Computed values

LAK on r2SCAN geometries predicts that an O atom (bonded to 2 In and 1 Ga; 3.79 Å from the defect) at interstitial H (charge -1; as a hydroxyl; nearest metals Zn at 2.4 Å, Zn at 2.5 Å, Ga at 2.9 Å, Ga at 3.2 Å and In at 3.3 Å) in In-Ga-Zn oxide (amorphous, 3:1:2 metal atomic ratio) (remark: such values missed their lab check; a learned potential made the glass; it may ionize in a larger cell; metals trap two of the electrons, and in HSE06 such forms are almost never as stable as charge +1; includes a lasting rearrangement of the glass) has a C_Q(¹⁷O) of 3.10 MHz.
HSE06 on r2SCAN geometries predicts that an O atom (bonded to 2 In and 1 Ga; 3.39 Å from the defect) at interstitial H (charge +1; as a hydroxyl; nearest metals In at 2.6 Å, Ga at 2.7 Å, In at 2.7 Å, In at 2.9 Å and In at 3.0 Å) in In-Ga-Zn oxide (amorphous, 3:1:1 metal atomic ratio) (remark: such values missed their lab check; a learned potential made the glass) has a C_Q(¹⁷O) of 2.41 MHz.
r2SCAN with semicore states gives an O atom (bonded to 5 Zn at 1.95 to 2.21 Å) in amorphous Ga-Zn mixed oxide with a molar Ga-to-Zn ratio of 1:5 (sample 3, generated by quenching, no defect introduced) (remark: such values missed their lab check; a learned potential made the glass) a C_Q(¹⁷O) of 3.23 MHz.
r2SCAN gives an O atom (bonded to 3 In; 3.60 Å from the defect) at an O vacancy holding one H (charge +1; as H on metal; the missing O was bonded to 1 In, 1 Ga and 1 Zn; nearest metals Ga at 1.8 Å, Zn at 2.0 Å, In at 2.2 Å, In at 3.3 Å and In at 3.7 Å) in In-Ga-Zn oxide (amorphous, 10:1:1 metal atomic ratio) (remark: such values missed their lab check; a learned potential made the glass; the structure isn't a minimum in HSE06; the sign means little, as η is near 1) a C_Q(¹⁷O) of 4.40 MHz and an asymmetry parameter η of the electric field gradient tensor of 0.91.
HSE06 on r2SCAN geometries gives an O atom (neighbours Ga at 1.84 Å (which has 4 O), In at 2.17 Å (5 O), In at 2.45 Å (5 O), In at 2.47 Å (6 O); 2.49 Å from the defect) at an O vacancy holding two H (charge 0; as two H on metals; the missing O was bonded to 1 In and 2 Ga; nearest metals Ga at 1.8 Å, In at 2.2 Å, Ga at 2.4 Å, Ga at 3.4 Å and Ga at 3.8 Å) in In-Ga-Zn oxide (amorphous, 2:3:1 metal atomic ratio) (remark: such values missed their lab check; a learned potential made the glass) a C_Q(¹⁷O) of 2.69 MHz and an asymmetry parameter η of the electric field gradient tensor of 0.81.
LAK on r2SCAN geometries predicts that an O atom (bonded to 3 In and 1 Zn; 2.95 Å from the defect) at an O vacancy (charge 0; the missing O was bonded to 2 In and 2 Zn; nearest metals In at 1.8 Å, Zn at 1.8 Å, Zn at 2.5 Å, In at 2.7 Å and Zn at 3.1 Å) in amorphous In-Zn mixed oxide with a molar In-to-Zn ratio of 1:2 (remark: such values missed their lab check; a learned potential made the glass) has a C_Q(¹⁷O) of -1.58 MHz.
HSE06 on r2SCAN geometries predicts that an O atom (bonded to 3 In; 2.70 Å from the defect) at an O vacancy holding two H (charge 0; as two H on metals; the missing O was bonded to 3 In; nearest metals In at 1.8 Å, In at 2.2 Å, In at 2.3 Å, In at 3.1 Å and In at 3.3 Å) in amorphous In-Zn mixed oxide with a molar In-to-Zn ratio of 5:1 (remark: such values missed their lab check; a learned potential made the glass; includes a lasting rearrangement of the glass) has a C_Q(¹⁷O) of 5.19 MHz.
HSE06 on r2SCAN geometries gives an O atom (bonded to 1 In, 1 Ga and 2 Zn; 3.02 Å from the defect) at an O vacancy with two H 3.6 and 3.9 Å away (charge +2; as one H on metal and a hydroxyl; the missing O was bonded to 1 In and 3 Zn; the metals nearest to the vacant site are Zn at 1.7 Å, Zn at 2.2 Å, Zn at 2.2 Å, In at 2.5 Å and Zn at 3.0 Å) in amorphous In-Ga-Zn oxide (In:Ga:Zn = 2:1:3) (remark: such values missed their lab check; a learned potential made the glass) a C_Q(¹⁷O) of 4.20 MHz.
LAK on r2SCAN geometries gives an O atom (bonded to 4 Zn; 3.41 Å from the defect) at an O vacancy (charge 0; the missing O was bonded to 1 Ga and 2 Zn; nearest metals Zn at 1.3 Å, Ga at 1.6 Å, Ga at 2.8 Å, Zn at 2.9 Å and Zn at 3.4 Å) in In-Ga-Zn oxide (amorphous, 1:3:6 metal atomic ratio) (remark: such values missed their lab check; a learned potential made the glass) a C_Q(¹⁷O) of 2.81 MHz.
r2SCAN with semicore states predicts that an O atom (bonded to 2 Ga and 2 Zn at 1.86 to 2.11 Å) in amorphous Ga-Zn mixed oxide with a molar Ga-to-Zn ratio of 1:1 (sample 3, generated by quenching, no defect introduced) (remark: such values missed their lab check; a learned potential made the glass) has a C_Q(¹⁷O) of 2.93 MHz.
HSE06 on r2SCAN geometries gives an O atom (bonded to 4 Zn; 3.90 Å from the defect) at interstitial H (charge -1; as H on metal; nearest metals Zn at 1.6 Å, Zn at 1.9 Å, Zn at 2.1 Å, Zn at 3.0 Å and Zn at 3.1 Å) in amorphous In-Zn mixed oxide with a molar In-to-Zn ratio of 1:5 (remark: such values missed their lab check; a learned potential made the glass; usually not the lowest form at this charge) a C_Q(¹⁷O) of 1.47 MHz.
r2SCAN with semicore states gives an O atom (bonded to 2 In and 1 Zn at 1.98 to 2.05 Å) in amorphous In-Ga-Zn oxide (In:Ga:Zn = 5:1:3) (defect-free, quenched sample 5) (remark: such values missed their lab check; a learned potential made the glass) a C_Q(¹⁷O) of 5.38 MHz.
r2SCAN predicts that an O atom (bonded to 4 In; 2.69 Å from the defect) at an O vacancy (charge +2; the missing O was bonded to 3 In; nearest metals In at 2.2 Å, In at 2.3 Å, In at 2.4 Å, In at 3.1 Å and In at 3.2 Å) in amorphous In2O3 (remark: such values missed their lab check; a learned potential made the glass) has a C_Q(¹⁷O) of -2.20 MHz and an asymmetry parameter η of the electric field gradient tensor of 0.33.
HSE06 on r2SCAN geometries gives an O atom (bonded to 3 In and 1 Ga; to 2 In and 1 Ga without the defect; 2.55 Å from the defect) at interstitial H (charge -1; as H on metal; nearest metals In at 1.7 Å, Ga at 2.6 Å, In at 2.8 Å, In at 3.0 Å and In at 3.4 Å) in amorphous In-Ga mixed oxide with a molar In-to-Ga ratio of 2:1 (remark: such values missed their lab check; a learned potential made the glass; usually not the lowest form at this charge; includes a lasting rearrangement of the glass) a C_Q(¹⁷O) of 4.74 MHz.
HSE06 on r2SCAN geometries predicts that an O atom (bonded to 2 Ga and 1 Zn; 3.12 Å from the defect) at an O vacancy (charge +2; the missing O was bonded to 2 Ga and 2 Zn; nearest metals Ga at 2.1 Å, Zn at 2.2 Å, Ga at 2.4 Å, Ga at 3.5 Å and Zn at 3.5 Å) in amorphous Ga-Zn mixed oxide with a molar Ga-to-Zn ratio of 2:1 (remark: such values missed their lab check; a learned potential made the glass; includes a lasting rearrangement of the glass) has a C_Q(¹⁷O) of 5.57 MHz.
r2SCAN predicts that an O atom (bonded to 2 Ga and 1 Zn; 3.44 Å from the defect) at interstitial H (charge -1; as H on metal; nearest metals Zn at 1.6 Å, Zn at 1.9 Å, Ga at 2.5 Å, Zn at 2.6 Å and Ga at 3.0 Å) in In-Ga-Zn oxide (amorphous, 1:1:2 metal atomic ratio) (remark: such values missed their lab check; a learned potential made the glass; usually not the lowest form at this charge) has a C_Q(¹⁷O) of 5.76 MHz and an asymmetry parameter η of the electric field gradient tensor of 0.28.
HSE06 on r2SCAN geometries gives an O atom (bonded to 2 In and 1 Ga; to 3 In and 1 Ga without the defect; 3.57 Å from the defect) at interstitial H (charge +1; as a hydroxyl; nearest metals Ga at 2.3 Å, In at 2.5 Å, Zn at 2.5 Å, In at 2.8 Å and In at 3.4 Å) in InGaZnO4 (amorphous) (remark: such values missed their lab check; a learned potential made the glass; includes a lasting rearrangement of the glass) a C_Q(¹⁷O) of 3.72 MHz.
LAK on r2SCAN geometries predicts that an O atom (bonded to 1 In and 2 Ga at 1.87 to 2.14 Å) in amorphous In-Ga mixed oxide with a molar In-to-Ga ratio of 1:2 (sample 7, generated by quenching, no defect introduced) (remark: such values missed their lab check; a learned potential made the glass) has a C_Q(¹⁷O) of 5.35 MHz.
r2SCAN gives an O atom (bonded to 1 In and 2 Zn; 2.66 Å from the defect) at interstitial H (charge -1; as H on metal; nearest metals Zn at 1.7 Å, In at 1.9 Å, Zn at 2.2 Å, Zn at 3.3 Å and In at 3.5 Å) in amorphous In-Ga-Zn oxide (In:Ga:Zn = 5:1:6) (remark: such values missed their lab check; a learned potential made the glass; usually not the lowest form at this charge) a C_Q(¹⁷O) of 3.02 MHz and an asymmetry parameter η of the electric field gradient tensor of 0.24.
LAK on r2SCAN geometries predicts that an O atom (bonded to 2 In and 2 Ga; 2.94 Å from the defect) at interstitial H (charge -1; as a hydroxyl; nearest metals Ga at 2.4 Å, In at 2.7 Å, Ga at 2.8 Å, Ga at 3.0 Å and Ga at 3.0 Å) in amorphous In-Ga-Zn oxide (In:Ga:Zn = 3:2:1) (remark: such values missed their lab check; a learned potential made the glass; metals trap two of the electrons, and in HSE06 such forms are almost never as stable as charge +1) has a C_Q(¹⁷O) of -3.29 MHz.
LAK on r2SCAN geometries predicts that an O atom (bonded to 3 Ga; 2.55 Å from the defect) (the higher in coupling of 2 such) at an O vacancy holding one H (charge +1; as H on metal; the missing O was bonded to 3 Ga; nearest metals Ga at 1.9 Å, Ga at 2.1 Å, Ga at 2.1 Å, Ga at 3.0 Å and Ga at 3.2 Å) in Ga2O3 (amorphous) (remark: such values missed their lab check; a learned potential made the glass; the sign means little, as η is near 1) has a C_Q(¹⁷O) of 4.74 MHz.
r2SCAN gives an O atom (bonded to 2 Ga and 2 Zn; 2.58 Å from the defect) at interstitial H (charge -1; as H on metal; nearest metals Zn at 1.6 Å, Zn at 1.7 Å, Ga at 2.7 Å, Zn at 3.0 Å and Ga at 3.5 Å) in amorphous Ga-Zn mixed oxide with a molar Ga-to-Zn ratio of 1:2 (remark: such values missed their lab check; a learned potential made the glass; usually not the lowest form at this charge; includes a lasting rearrangement of the glass) a C_Q(¹⁷O) of -2.11 MHz and an asymmetry parameter η of the electric field gradient tensor of 0.85.
HSE06 on r2SCAN geometries predicts that an O atom (bonded to 2 Ga and 2 Zn; 2.69 Å from the defect) at an O vacancy holding one H (charge -1; as H on metal; the missing O was bonded to 1 In, 1 Ga and 2 Zn; nearest metals Zn at 1.9 Å, Zn at 2.0 Å, Ga at 2.2 Å, In at 2.2 Å and Ga at 3.4 Å) in In-Ga-Zn oxide (amorphous, 1:4:1 metal atomic ratio) (remark: such values missed their lab check; a learned potential made the glass; metals trap two of the electrons, and in HSE06 such forms are almost never as stable as charge +1; includes a lasting rearrangement of the glass; the sign means little, as η is near 1) has a C_Q(¹⁷O) of 3.61 MHz.
LAK on r2SCAN geometries predicts that an O atom (bonded to 3 In and 1 Ga at 2.01 to 2.29 Å) in amorphous In-Ga mixed oxide with a molar In-to-Ga ratio of 1:1 (sample 8, generated by quenching, no defect introduced) (remark: such values missed their lab check; a learned potential made the glass) has a C_Q(¹⁷O) of -2.49 MHz.